DFT results

monoclinic SSeW (Pm, No. 6), two-dimensional crystal, 2 layers
functional: PBE+D3(BJ)
average nearest-neighbor distance: 2.451 Å
vertical height h between the lowest and highest atoms: 9.630 Å
mean layer spacing: 6.325 Å

MnP2S5SeSn, two-dimensional crystal
functional: LDA
average nearest-neighbor distance: 2.179 Å
vertical height h between the lowest and highest atoms: 3.402 Å
lattice parameter a: 6.219 Å
cell parameter along the b axis: 6.257 Å
avg. NN distance (S): 2.036 Å
avg. NN distance (Se): 2.203 Å

orthorhombic HfSrTe6 (Amm2, No. 38), two-dimensional crystal, 2 layers
functional: PBE+D3(BJ)
average nearest-neighbor distance: 3.060 Å
vertical height h between the lowest and highest atoms: 21.86 Å
mean layer spacing: 12.64 Å

monoclinic Sb4Se3Te3 (Cm, No. 8), (010)-oriented surface, 6.2 Å film
functional: LDA
average nearest-neighbor distance: 2.688 Å
slab thickness d between the centres of the outermost atoms: 5.825 Å
minimum distance between any two atoms: 2.500 Å

hexagonal boron nitride (P-6m2, No. 187), two-dimensional crystal, 1 layer
functional: rev-vdW-DF2
average nearest-neighbor distance: 1.450 Å
vertical height h between the lowest and highest atoms: 0.000 Å
lattice parameter a: 2.512 Å

monoclinic Mg2Zn (C2/c, No. 15), (001)-oriented surface, 12.4 Å film
functional: GGA-PBE
average nearest-neighbor distance: 2.927 Å
slab thickness d between the centres of the outermost atoms: 10.19 Å
minimum distance between any two atoms: 2.913 Å

L12 AlCo3, (111)-oriented surface, 8.1 Å film
functional: GGA-PBEsol
average nearest-neighbor distance: 2.415 Å
slab thickness d between the centres of the outermost atoms: 6.541 Å
minimum distance between any two atoms: 2.388 Å

FeB-type titanium monosilicide (Pnma, No. 62), (001)-oriented surface, 10.0 Å film
functional: GGA-PBE
average nearest-neighbor distance: 2.468 Å
slab thickness d between the centres of the outermost atoms: 9.193 Å
minimum distance between any two atoms: 2.382 Å